Calculated properties

Ni-Pt-In compound NiPtIn$_{4}$ in P4/mmm, #123 by DFT-r2SCAN => DOS at the Fermi level 0.40 per eV per atom
YCsTe$_{3}$O$_{8}$ in R-3, #148 by DFT-r2SCAN => m$_{e}$* 3.80 m_e
Zr2ON2 in P1 by r²SCAN + spin-orbit coupling => spin-splitting energy ΔE (VB) 3 meV, SOC-induced conduction-band spin splitting 0.00 meV
KGdGeS4 in P21 by r²SCAN+rVV10 => second-order elastic constant C$_{11}$ 77.6 GPa, second-order elastic constant C$_{12}$ 15.3 GPa, second-order elastic constant C$_{13}$ 13.8 GPa, second-order elastic constant C$_{22}$ 70.5 GPa, second-order elastic constant C$_{23}$ 10.4 GPa, second-order elastic constant C$_{33}$ 42.8 GPa
K$_{5}$Co$_{2}$O$_{6}$ (potassium cobalt oxide) in C2/c, #15 by r²SCAN+U => closest Co–O contact distance 1.76 Å, closest K–O contact distance 2.58 Å
CaPd3Sn2 in C2/m by DFT-r2SCAN => volume 20.5 Å^3/atom
NiLi$_{5}$Si$_{2}$O$_{8}$ in C2, #5 by DFT-HSE06 => theoretical E$_{g}$^dir 2.67 eV
Na$_{4}$Ce$_{3}$SnS$_{8}$ (sodium cerium tin sulfide) in R-3m, #166 by DFT-r2SCAN => volume 24.3 Å^3/atom
ThBrCl$_{3}$ in Cmcm, #63 by r²SCAN+rVV10 => energy above the ground-state hull 116 meV per atom, atomization energy per atom 4.67 eV/atom, mass density 4.23 g cm⁻³, ΔE$_{f}$ with SOC -2.318 eV/atom
Hf2PdCu3Al2 in P-4m2 by DFT-r2SCAN => theoretical band gap with SOC 0.00 eV
Sc7Cl12 in R3 by DFT-r2SCAN => Pugh's ratio B/G 1.40, longitudinal sound velocity v$_{L}$ 4.76 km/s, transverse sound velocity 2.88 km/s, Debye velocity 3.18 km/s, Θ$_{D}$ 333 K, minimum lattice thermal conductivity 0.72 W/m·K
Ti$_{5}$CSb$_{3}$ in P6$_{3}$/mcm, #193 by DFT-r2SCAN => ε$_{2}$ at 0.5 eV excluding the intraband (Drude) term 67, ε$_{2}$ at 0.75 eV excluding the intraband (Drude) term 40, ε$_{2}$ at 1 eV excluding the intraband (Drude) term 34, ε$_{2}$ at 1.25 eV excluding the intraband (Drude) term 26, ε$_{2}$ at 1.5 eV excluding the intraband (Drude) term 22, ε$_{2}$ at 2 eV excluding the intraband (Drude) term 20